Q: What does r2SCAN+rVV10 give for layered hexagonal (held flat) GaN with Ca on 4.17% of the cation sites and Nb on 2.08% of the cation sites (stress-free, one quasi-random Ga45Ca2NbN48 cell)?
A: The effective coordination number of N is 3.6 and the average bond length l_av of N is 1.955 Å.

Task: estimate the r2SCAN+rVV10 result for Si-doped wurtzite Al0.75Sc0.25N with Si on 18.8% of cation sites and charge-compensating vacancies on 6.25% of cation sites (stress-free, one quasi-random Al24Sc12Si9N48 cell).
Answer: effective coordination number of N 3.3 and average bond length l_av of N 1.878 Å

Q: What does r2SCAN+rVV10 give for Mg+Ti co-substituted rocksalt AlN (cation-site fractions: 16.7% Mg, 16.7% Ti) (stress-free, one quasi-random Al32Mg8Ti8N48 cell)?
A: The effective coordination number of N is 5.9 and the average bond length l_av of N is 2.053 Å.

Q: What does r2SCAN+rVV10 give for In-doped rocksalt Al0.83Sc0.17N with 12.5% of the cation sites substituted (stress-free, one quasi-random Al34Sc8In6N48 cell)?
A: The effective coordination number of N is 5.7 and the average bond length l_av of N is 2.090 Å.

Q: What does r2SCAN+rVV10 give for zb-AlN:Ca,Ge with Ca on 12.5% and Ge on 12.5% of cation sites (stress-free, one quasi-random Al36Ca6Ge6N48 cell)?
A: The effective coordination number of N is 3.6 and the average bond length l_av of N is 1.905 Å.

Task: estimate the r2SCAN+rVV10 result for Y-doped rocksalt Al0.67Sc0.33N with 4.17% of the cation sites substituted (stress-free, one quasi-random Al30Sc16Y2N48 cell).
Answer: effective coordination number of N 5.7 and average bond length l_av of N 2.113 Å

Q: What does r2SCAN+rVV10 give for Ca+Zr co-substituted rocksalt GaN (cation-site fractions: 25% Ca, 25% Zr) (stress-free, one quasi-random Ga24Ca12Zr12N48 cell)?
A: The effective coordination number of N is 4.2 and the average bond length l_av of N is 2.133 Å.

Q: What does r2SCAN+rVV10 give for layered hexagonal (held flat) Al0.67Sc0.33N with B on 16.7% of the cation sites (stress-free, one quasi-random Al24Sc16B8N48 cell)?
A: The effective coordination number of N is 2.7 and the average bond length l_av of N is 1.761 Å.

Q: What does r2SCAN+rVV10 give for Mg-Zr co-doped wurtzite AlN with 8.33% Mg and 8.33% Zr on the cation sites (stress-free, one quasi-random Al40Mg4Zr4N48 cell)?
A: The effective coordination number of N is 3.9 and the average bond length l_av of N is 1.915 Å.

Task: estimate the r2SCAN+rVV10 result for Mg-Zr co-doped wurtzite AlN with 16.7% Mg and 16.7% Zr on the cation sites ((0001) film at +3% biaxial strain, one quasi-random Al32Mg8Zr8N48 cell).
Answer: effective coordination number of N 3.8 and average bond length l_av of N 1.967 Å

Q: What does r2SCAN+rVV10 give for zb-GaN:Zn,Ta with Zn on 8.33% and Ta on 4.17% of cation sites (stress-free, one quasi-random Ga42Zn4Ta2N48 cell)?
A: The effective coordination number of N is 3.9 and the average bond length l_av of N is 1.951 Å.

Task: estimate the r2SCAN+rVV10 result for Ca-Hf co-doped wurtzite AlN with 8.33% Ca and 8.33% Hf on the cation sites ((0001) film at -3% biaxial strain, one quasi-random Al40Ca4Hf4N48 cell).
Answer: effective coordination number of N 3.7 and average bond length l_av of N 1.892 Å